RPBE predicts that PdNiGeSi (space group Pmn21) (remark: doubtful: it includes the strain energy of another functional's geometry) has a formation energy per atom of -0.4 eV/atom.